First-principles data

Ca2Mg2P3 (C2/m) by r2SCAN+rVV10 → mass density 2.44 g/cm3, formation energy ΔE_cp relative to the most competing phases 47 meV per atom, cohesive energy per atom 3.81 eV atom⁻¹
SZr3 (P4_2/n, No. 86) by r2SCAN+rVV10 → mass density 6.63 g/cm3, formation energy ΔE_cp relative to the most competing phases 31 meV per atom, cohesive energy per atom 6.19 eV atom⁻¹, density of states at the Fermi level 0.62 per eV per atom
CaO4Y (Cm, No. 8) by r2SCAN → mass density 3.84 g/cm3, formation energy ΔE_cp relative to the most competing phases 104 meV per atom, cohesive energy per atom 5.52 eV atom⁻¹
MnN12Zr23 (Pmm2, No. 25) by r2SCAN → mass density 6.70 g/cm3, formation energy ΔE_cp relative to the most competing phases 53 meV per atom, cohesive energy per atom 6.65 eV atom⁻¹, density of states at the Fermi level 0.42 per eV per atom
Ge3Mn5 (P6_3/mcm, No. 193) by r2SCAN → mass density 7.27 g/cm3, formation energy ΔE_cp relative to the most competing phases -31 meV per atom, cohesive energy per atom 3.66 eV atom⁻¹, density of states at the Fermi level 0.41 per eV per atom
Cs2Te2 (P6_3/mmc, No. 194) by r2SCAN+rVV10 → mass density 4.32 g/cm3, cohesive energy per atom 2.70 eV atom⁻¹
TaZn3 (Pm-3m, No. 221) by r2SCAN → mass density 10.66 g/cm3, formation energy ΔE_cp relative to the most competing phases 14 meV per atom, cohesive energy per atom 3.20 eV atom⁻¹, density of states at the Fermi level 0.29 per eV per atom
CuInS4Sn (Imma, No. 74) by r2SCAN → mass density 4.85 g/cm3, formation energy ΔE_cp relative to the most competing phases -17 meV per atom, cohesive energy per atom 3.65 eV atom⁻¹; vs expt.: CuInS4Sn (cubic, Fd-3m): density = 4.86 g/cm³ (direct density measurement)
BCoNi2 (Pnma, No. 62) by r2SCAN → mass density 8.40 g/cm3, formation energy ΔE_cp relative to the most competing phases 55 meV per atom, cohesive energy per atom 5.22 eV atom⁻¹, density of states at the Fermi level 0.64 per eV per atom
Cu3AsSe4 (Pmn21) by r2SCAN → mass density 5.66 g/cm3, formation energy ΔE_cp relative to the most competing phases 8 meV per atom, cohesive energy per atom 3.27 eV atom⁻¹, density of states at the Fermi level 0.17 per eV per atom; vs expt.: Cu3AsSe4 (I-42m): density = 5.61 g/cm³
Ca2ZnN2 (I4/mmm) by r2SCAN+rVV10 → mass density 3.65 g/cm3, formation energy ΔE_cp relative to the most competing phases -113 meV per atom, cohesive energy per atom 4.05 eV atom⁻¹
Al5GeRu6 (Cmmm, No. 65) by r2SCAN+rVV10 → mass density 8.55 g/cm3, formation energy ΔE_cp relative to the most competing phases -8 meV per atom, cohesive energy per atom 5.90 eV atom⁻¹, density of states at the Fermi level 0.69 per eV per atom